formula & space group & theory & result \\
\hline
Th$_{2}$Se$_{5}$ & Pbcn, #60 & DFT (r2SCAN) & electrons per atom (filled shells, Th 6d) 2.3; electrons per atom (filled shells, Th 5f) 0.6; band centre from the valence band top (filled shells, Th 5f) -2.03 eV; electrons per atom (filled shells, Se 4p) 4.4; band centre from the valence band top (filled shells, Se 4p) -3.00 eV \\
C$_{10}$H$_{13}$CuN$_{3}$O$_{7}$ & P$\bar{1}$, #2 & r2SCAN+rVV10 & electrons per atom (filled shells, C 2p) 2.6; band centre from the valence band top (filled shells, C 2p) -5.57 eV; electrons per atom (filled shells, O 2p) 4.9; band centre from the valence band top (filled shells, O 2p) -4.00 eV \\
InZnPt$_{6}$ & P4/mmm, #123 & DFT (r2SCAN) & electrons per atom (filled shells, In 5p) 2.1; band centre from the Fermi level (filled shells, In 5p) -4.73 eV \\
Ga$_{2}$IrLa & P2$_{1}$/m, #11 & DFT (r2SCAN) & electrons per atom (filled shells, Ga 4s) 1.1; band centre from the Fermi level (filled shells, Ga 4s) -6.69 eV; electrons per atom (filled shells, Ga 4p) 2.0; band centre from the Fermi level (filled shells, Ga 4p) -3.06 eV \\
TiNb$_{3}$P$_{6}$O$_{24}$ & P1, #1 & r2SCAN+U & electrons per atom (filled shells, Ti 3d) 2.0; band centre from the valence band top (filled shells, Ti 3d) -3.73 eV; electrons per atom (filled shells, Nb 4d) 2.5; band centre from the valence band top (filled shells, Nb 4d) -7.51 eV; electrons per atom (filled shells, P 3p) 1.0; band centre from the valence band top (filled shells, P 3p) -8.14 eV \\
Ga$_{8}$Yb$_{3}$ & Immm, #71 & DFT (r2SCAN) & electrons per atom (filled shells, Ga 4p) 2.2; band centre from the Fermi level (filled shells, Ga 4p) -3.35 eV \\
Ta2Nb5Mo4 & C2/m & DFT (r2SCAN) & electrons per atom (filled shells, Ta 5d) 3.9; band centre from the Fermi level (filled shells, Ta 5d) -2.00 eV; electrons per atom (filled shells, Nb 4d) 4.2; band centre from the Fermi level (filled shells, Nb 4d) -1.89 eV; electrons per atom (filled shells, Mo 4d) 5.3; band centre from the Fermi level (filled shells, Mo 4d) -1.93 eV \\
Y2Ge2O7 & P-1 & DFT (r2SCAN) & electrons per atom (filled shells, O 2p) 5.0; band centre from the valence band top (filled shells, O 2p) -2.25 eV \\
NaSi$_{17}$ type-II silicon clathrate & - & DFT (r2SCAN) & electrons per atom (filled shells, Si 3p) 2.8; band centre from the Fermi level (filled shells, Si 3p) -4.14 eV \\
ullmannite-type PdSbS & - & DFT (r2SCAN) & electrons per atom (filled shells, Pd 4d) 9.1; band centre from the Fermi level (filled shells, Pd 4d) -3.58 eV; electrons per atom (filled shells, Sb 5s) 1.7; band centre from the Fermi level (filled shells, Sb 5s) -9.32 eV; electrons per atom (filled shells, Sb 5p) 2.8; band centre from the Fermi level (filled shells, Sb 5p) -3.93 eV \\
CuIrTi$_{2}$ & Cmcm, #63 & DFT (r2SCAN) & electrons per atom (filled shells, Ti 3d) 2.9; band centre from the Fermi level (filled shells, Ti 3d) -2.40 eV; electrons per atom (filled shells, Ir 5d) 7.9; band centre from the Fermi level (filled shells, Ir 5d) -3.80 eV; electrons per atom (filled shells, Cu 3d) 9.7; band centre from the Fermi level (filled shells, Cu 3d) -3.43 eV \\
Ga$_{2}$Zn$_{10}$Ca & Fmmm, #69 & DFT (r2SCAN) & electrons per atom (filled shells, Zn 3d) 10; band centre from the Fermi level (filled shells, Zn 3d) -7.91 eV; electrons per atom (filled shells, Ga 4s) 1.4; band centre from the Fermi level (filled shells, Ga 4s) -7.02 eV; electrons per atom (filled shells, Ga 4p) 3.3; band centre from the Fermi level (filled shells, Ga 4p) -4.22 eV \\
VKCsS$_{3}$ & C2/m, #12 & r2SCAN+rVV10 & electrons per atom (filled shells, Cs 5p) 6.0; band centre from the valence band top (filled shells, Cs 5p) -8.60 eV; electrons per atom (filled shells, K 3p) 6.0; band centre from the valence band top (filled shells, K 3p) -14.06 eV; electrons per atom (filled shells, V 3d) 3.8; band centre from the valence band top (filled shells, V 3d) -2.71 eV \\
MgV$_{2}$O$_{5}$B & Pbam, #55 & r2SCAN+U & electrons per atom (filled shells, V 3d) 3.3; band centre from the valence band top (filled shells, V 3d) -2.22 eV; electrons per atom (filled shells, B 2p) 1.0; band centre from the valence band top (filled shells, B 2p) -7.58 eV; electrons per atom (filled shells, O 2p) 5.1; band centre from the valence band top (filled shells, O 2p) -5.62 eV \\
LaCuAuIn & F-43m & DFT (r2SCAN) & electrons per atom (filled shells, La 5d) 2.5; band centre from the Fermi level (filled shells, La 5d) -2.48 eV; electrons per atom (filled shells, La 4f) 0.2; band centre from the Fermi level (filled shells, La 4f) -2.26 eV; electrons per atom (filled shells, Cu 3d) 9.7; band centre from the Fermi level (filled shells, Cu 3d) -2.60 eV \\
Au$_{3}$Cu$_{4}$Pd$_{2}$ & C2/m, #12 & DFT (r2SCAN) & electrons per atom (filled shells, Pd 4d) 9.5; band centre from the Fermi level (filled shells, Pd 4d) -2.62 eV; electrons per atom (filled shells, Cu 3d) 9.8; band centre from the Fermi level (filled shells, Cu 3d) -2.38 eV; electrons per atom (filled shells, Au 5d) 9.7; band centre from the Fermi level (filled shells, Au 5d) -4.70 eV \\
Ca3Ni4Si4N3 & I4/mmm & DFT (r2SCAN) & electrons per atom (filled shells, Ni 3d) 8.9; band centre from the Fermi level (filled shells, Ni 3d) -2.71 eV; electrons per atom (filled shells, Si 3p) 2.6; band centre from the Fermi level (filled shells, Si 3p) -4.38 eV; electrons per atom (filled shells, N 2p) 4.6; band centre from the Fermi level (filled shells, N 2p) -3.91 eV \\
Hf$_{2}$AcLiN$_{4}$ & Cmcm, #63 & DFT (r2SCAN) & electrons per atom (filled shells, Ac 6d) 1.4; band centre from the valence band top (filled shells, Ac 6d) -2.65 eV; electrons per atom (filled shells, Ac 5f) 0.5; band centre from the valence band top (filled shells, Ac 5f) -2.05 eV; electrons per atom (filled shells, Hf 5d) 2.0; band centre from the valence band top (filled shells, Hf 5d) -2.96 eV \\
MgPdSn & P-62m & DFT (r2SCAN) & electrons per atom (filled shells, Pd 4d) 9.5; band centre from the Fermi level (filled shells, Pd 4d) -3.44 eV; electrons per atom (filled shells, Sn 5s) 1.6; band centre from the Fermi level (filled shells, Sn 5s) -7.62 eV; electrons per atom (filled shells, Sn 5p) 3.2; band centre from the Fermi level (filled shells, Sn 5p) -3.31 eV \\
AlSiS$_{3}$ & P$\bar{3}$1m, #162 & r2SCAN+rVV10 & electrons per atom (filled shells, Al 3p) 1.7; electrons per atom (filled shells, Si 3p) 2.3; electrons per atom (filled shells, S 3p) 4.6; band centre from the valence band top (filled shells, S 3p) -2.92 eV \\
Pt2Ag4Au3 & C2/m & DFT (r2SCAN) & electrons per atom (filled shells, Pt 5d) 9.2; band centre from the Fermi level (filled shells, Pt 5d) -2.42 eV; electrons per atom (filled shells, Ag 4d) 9.9; band centre from the Fermi level (filled shells, Ag 4d) -4.52 eV; electrons per atom (filled shells, Au 5d) 9.8; band centre from the Fermi level (filled shells, Au 5d) -4.25 eV \\
Ir$_{3}$Y$_{7}$ & P6$_{3}$mc, #186 & DFT (r2SCAN) & electrons per atom (filled shells, Y 4d) 2.0; band centre from the Fermi level (filled shells, Y 4d) -2.07 eV; electrons per atom (filled shells, Ir 5d) 8.2; band centre from the Fermi level (filled shells, Ir 5d) -2.79 eV \\
LiGaZrCl6 & P-31c & r2SCAN+rVV10 & electrons per atom (filled shells, Ga 4s) 1.9; band centre from the valence band top (filled shells, Ga 4s) -2.63 eV; electrons per atom (filled shells, Ga 4p) 0.8; electrons per atom (filled shells, Zr 4d) 2.4; electrons per atom (filled shells, Cl 3p) 5.4; band centre from the valence band top (filled shells, Cl 3p) -2.90 eV \\
AgCu$_{3}$Sr$_{2}$Ge$_{4}$ & P$\bar{4}$m2, #115 & DFT (r2SCAN) & electrons per atom (filled shells, Ge 4p) 3.4; band centre from the Fermi level (filled shells, Ge 4p) -2.66 eV \\